DFT results

Q: What does HSE give for KRbLaYTeS₃ in Pm?
A: The longitudinal acoustic velocity (polycrystalline average) is 4.053 km s⁻¹, the polycrystalline shear wave velocity is 2.328 km s⁻¹ and the θ_D from elastic constants is 245.1 K.

Task: estimate the GGA-PBEsol result for Ca₄Zn₂NiRu₃ in Cm.
Answer: longitudinal acoustic velocity (polycrystalline average) 4.871 km s⁻¹, polycrystalline shear wave velocity 2.599 km s⁻¹ and θ_D from elastic constants 320.2 K

Q: What does GGA-PBEsol give for La₂YLuPSbBi₂ in Pm?
A: The longitudinal acoustic velocity (polycrystalline average) is 3.742 km s⁻¹, the polycrystalline shear wave velocity is 2.107 km s⁻¹ and the θ_D from elastic constants is 225.2 K.

Q: What does GGA-PBEsol give for Ca2TaNbO7 in Cm?
A: The longitudinal acoustic velocity (polycrystalline average) is 5.494 km s⁻¹, the polycrystalline shear wave velocity is 2.623 km s⁻¹ and the θ_D from elastic constants is 349.7 K.

Q: What does GGA-PBEsol give for GaAlSTeSe in P1?
A: The longitudinal acoustic velocity (polycrystalline average) is 3.540 km s⁻¹, the polycrystalline shear wave velocity is 2.098 km s⁻¹ and the θ_D from elastic constants is 233.9 K.

Task: estimate the GGA-PBEsol result for SnSi5C6 in C222.
Answer: longitudinal acoustic velocity (polycrystalline average) 10.10 km s⁻¹, polycrystalline shear wave velocity 6.258 km s⁻¹ and θ_D from elastic constants 919.8 K

Q: What does GGA-PBEsol give for MnOs2Al3 in Cmmm?
A: The longitudinal acoustic velocity (polycrystalline average) is 5.637 km s⁻¹, the polycrystalline shear wave velocity is 3.145 km s⁻¹ and the θ_D from elastic constants is 439.2 K.

Task: estimate the HSE result for Na3TaSe3S in Cm.
Answer: longitudinal acoustic velocity (polycrystalline average) 2.882 km s⁻¹, polycrystalline shear wave velocity 1.288 km s⁻¹ and θ_D from elastic constants 137.1 K